Computed values

Crystal  Space group  Case  Theory  Remark  Result
amorphous In-Ga-Zn-O (In:Ga:Zn = 5:1:6)  -  O atom (bonded to 1 In, 1 Ga and 1 Zn at 1.84 to 2.15 Å), defect-free, quenched sample 1  HSE06 on r2SCAN geometries  such values missed their lab check; a learned potential made the glass  quadrupole coupling C_Q of ¹⁷O 5.34 MHz
F occupying the oxygen site in underdense a-InGaZnO4 (ρ = 4.75 g cm⁻³)  -  at an O site originally bonded to Ga at 1.82 Å, In at 2.15 Å, In at 2.16 Å  DD-PBE0  a learned potential made the glass; not checked against measurements; one site in one model; includes a lasting rearrangement of the glass  transition level below conduction band (+1/-1) 0.48 eV
isolated neutral K–Rh diatomic system  -  lowest electronic state found, spin-unrestricted  scalar-relativistic PBE0  unlike r2SCAN's  net number of unpaired spins (0.4 Å apart) 0.00
an isolated pair of neutral Br and Y atoms  -  lowest electronic state found, relative to the separate atoms  scalar-relativistic CCSD(T)  not checked against measurements  interaction energy (0.8 Å apart) 417.5 eV; interaction energy (0.9 Å apart) 273.0 eV; interaction energy (1 Å apart) 182.8 eV; interaction energy (1.1 Å apart) 123.5 eV; interaction energy (1.3 Å apart) 57.58 eV; interaction energy (1.4 Å apart) 38.59 eV
Nb in place of Ti at the 180° domain wall on (100) in tetragonal PbTiO3  -  with a and b clamped to SrTiO3, charge +1, defect at (0.5, 0.5, 0.5) of the non-polar parent's cell, one defect per 145 Å² of wall, wall moving held flat  PBEsol on r2SCAN+rVV10 geometries  not checked against measurements; uncorrected for its images' field, which can attract the wall  barrier for the wall to step through the defect (easier direction) 0.719 eV; barrier for the wall to step through the defect (harder direction) 0.719 eV; highest overall climb for the wall to pass the defect (easier direction) 0.787 eV; highest overall climb for the wall to pass the defect (harder direction) 0.787 eV
amorphous HfO2 surface with an OH density of 6.7 nm⁻²  -  reaction O-H* + HfCp(NMe2)3 → O-Hf(C5H5)(NMe2)2* + HNMe2 (HfCp(NMe2)3 = (cyclopentadienyl)tris(dimethylamido)hafnium) at a full inhibitor layer of butylphosphonic acid (bound by BuPO3H2 + OH* → PC4H10O3* + H2O; 3.3 per nm²), 1.19 nm² cell  HSE06-D3(BJ)//r2SCAN+rVV10  not checked against measurements; from a constrained structure, not a true saddle; one patch of a glass that a learned potential made  transition-state energy (relative to the separated reactants) 4.04 eV; activation barrier (from the adsorbed state) 4.94 eV; shift of the transition-state energy by the inhibitor (inhibited less uninhibited surface, each at its best site) 5.79 eV
Al vacancy on Al/Ta-terminated D022 Al3Ta(112)  -  ideal cut  PBEsol + transition-state theory with r2SCAN vibrations  the same calculation in r2SCAN missed its lab check on pure metals' adatoms; its lowest form is Ta vacancy plus Ta on Al's site  log10 of the defect's own diffusion coefficient in cm²/s at 300 °C (across [11-1]) -17.2; log10 of the surface mass-transport diffusivity δD in cm³/s at 100 °C (across [11-1], stoichiometric crystal) -48.7; log10 of the surface mass-transport diffusivity δD in cm³/s at 300 °C (across [11-1], stoichiometric crystal) -34.8; log10 of the surface mass-transport diffusivity δD in cm³/s at 400 °C (across [11-1], stoichiometric crystal) -30.9
isolated neutral K–Ti diatomic system  -  lowest electronic state found, head-on collision, by centre-of-mass energy  scalar-relativistic CCSD(T)  not checked against measurements; less sure, as one determinant describes the pair poorly  distance of closest approach (at 1 eV) 2.314 Å; distance of closest approach (at 3 eV) 1.935 Å; distance of closest approach (at 1000 eV) 0.4797 Å
C40 molybdenum disilicide  -  S substituting for Si  DD-RSH-CAM  an unsure finite-size correction; a charge may not be stable; this method missed its lab check  transition level above valence band (+2/0) 0.08 eV; transition level below conduction band (+2/0) 0.28 eV
disilicon dinitride oxide  Cmc21  complex formed by an O-on-N antisite defect and an interstitial H atom, charge +1, spin 1/2, about C1 symmetry, nucleus: Si with 1 O at 1.62 Å and 3 N at 1.72 to 1.73 Å, 2.85 Å from the atom with the most spin  HSE  this charge is never the stable one; the isotropic part lacks core polarization  principal ²⁹Si hyperfine value (smallest in size) -0.61 MHz; principal ²⁹Si hyperfine value (middle in size) -0.66 MHz; principal ²⁹Si hyperfine value (largest in size) -2.26 MHz
monoclinic Hf0.75Zr0.25O2 (P21/c) missing 1.56% of its O atoms, with the resulting vacancies uncompensated  -  stress-free, one quasi-random Hf24Zr8O63 cell  HSE06 on r2SCAN+rVV10 geometries  not checked against measurements  highest filled level relative to the polar Pca21 phase's (aligned at the anions) -0.10 eV; lowest empty level relative to the polar Pca21 phase's (aligned at the anions) -0.09 eV
BaF2  Fm-3m  (211) surface, fluorite-type structure, 16.4 Å slab, relaxed in the 1×1 cell, cut between atomic planes 1.26 Å apart, with Ba and F outermost on both sides, for the Ba atom 0.95 Å below the outermost atom  r²SCAN  -  outward displacement from the bulk site 0.07 Å; lateral displacement from the bulk site 0.20 Å; Bader charge 1.71 e; shortest Ba-F distance 2.509 Å
gas-phase ligand-exchange reaction SiF4 + Si2H6 → SiHF3 + SiH3SiH2F  -  -  ωB97X-D3(BJ)  -  reaction entropy at 298 K and 1 bar 30.9 J/(mol K); zero-point contribution to the reaction enthalpy 2.2 kJ/mol
single Rh atom on free-standing monolayer 1H-MoSe2 with one Se of the top layer substituted by O  -  at the transition state for passing through  r2SCAN+rVV10  -  shortest Rh-Mo distance 2.44 Å; deformation energy of the sheet 4.94 eV
GaN:Ca,Zr (16.7 and 16.7 cat%, respectively), layered hexagonal structure with the layers fixed flat  -  stress-free, one quasi-random Ga32Ca8Zr8N48 cell  r2SCAN+rVV10  the same calculation in HSE06 missed its lab check  calculated band gap (counting any defect levels) 1.54 eV
amorphous Ga-Zn oxide (Ga:Zn = 1:2)  -  O atom (bonded to 1 Ga and 2 Zn at 1.81 to 1.98 Å), defect-free, quenched sample 1  r²SCAN  such values missed their lab check; a learned potential made the glass; the sign means little, as η is near 1  quadrupole coupling C_Q of ¹⁷O 4.17 MHz; field-gradient asymmetry η 0.92